Simulation summary

With OFR2, we obtain for IrRhGa8Al2 (I422) a formation energy per atom of -0.3 eV per atom.
Calculations on Cu3AgO4 (Pmmm) with SevenNet-l3i5 (machine-learned potential) yield a formation energy per atom of -0.4 eV per atom.
Calculations on HfFeB4 (Cmmm) with HSE06 (remark: doubtful: it includes the strain energy of another functional's geometry) yield a formation energy per atom of -0.5 eV per atom.
Calculations on InGa3Al2Te6 (Cm) with rev-vdW-DF2 yield a formation energy per atom of -0.3 eV per atom.
Calculations on CaAuAl (P4/nmm) with PBEsol yield a formation energy per atom of -0.7 eV per atom.
With r2SCAN, we obtain for Cs8S2TeSe (C2/m) a formation energy per atom of -1.2 eV per atom.
Calculations on Co8Pt3 (C2/m) with r2SCAN yield a formation energy per atom of -0.1 eV per atom.
Calculations on Sr4SeTe3 (Cmmm) with HSE06 yield a formation energy per atom of -2.0 eV per atom.
Calculations on RuNi8 (I4/mmm) with MACE-MPA-0 (machine-learned potential) yield a formation energy per atom of 0.0 eV per atom.
Calculations on HfPdNiAl (P-3m1) with r2SCAN yield a formation energy per atom of -0.7 eV per atom.
Calculations on NaAg2InCl6 (R3) with r2SCAN yield a formation energy per atom of -1.2 eV per atom.
With r2SCAN, we obtain for LaRuFeP2 (I-4m2) a formation energy per atom of -1.0 eV per atom.
Calculations on PdAuSn8 (P2/c) with rMS-RPBEl (remark: doubtful: it includes the strain energy of another functional's geometry) yield a formation energy per atom of -0.2 eV per atom.
Calculations on Cd4HgSe5 (I-4m2) with r2SCAN yield a formation energy per atom of -0.7 eV per atom.
Calculations on SrAu2SnS4 (I222) with BLYP (remark: doubtful: it includes the strain energy of another functional's geometry) yield a formation energy per atom of -0.7 eV per atom.
With rev-vdW-DF2, we obtain for Mg2Pt3Pd8 (P-1) (remark: doubtful: it includes the strain energy of another functional's geometry) a formation energy per atom of -0.3 eV per atom.
Calculations on KScSe2 (P-3m1) with HSE06 yield a formation energy per atom of -1.8 eV per atom.
Calculations on Ti2Au3 (P4/nmm) with r2SCAN (remark: doubtful: it includes the strain energy of another functional's geometry) yield a formation energy per atom of -0.5 eV per atom.
Calculations on Y3IrCuNiAl3 (P-6) with HSE06 (remark: doubtful: it includes the strain energy of another functional's geometry) yield a formation energy per atom of -0.7 eV per atom.
Calculations on a two-dimensional (2D) nanosheet of GeSeTe (C2/m) (1 ML) with r2SCAN+D3(BJ) yield a formation energy per atom of 0.0 eV per atom.
With r2SCAN, we obtain for Y4InSnC2 (P-6m2) a formation energy per atom of -0.6 eV per atom.
Calculations on Zr2PdPtGe2 (Pmc21) with PBEsol yield a formation energy per atom of -1.0 eV per atom.
With PBEsol, we obtain for LaUW2B8 (Amm2) a formation energy per atom of -0.5 eV per atom.
Calculations on NbW2AlN4 (P3m1) with r2SCAN+SOC (remark: doubtful: it includes the strain energy of another functional's geometry) yield a formation energy per atom of -0.6 eV per atom.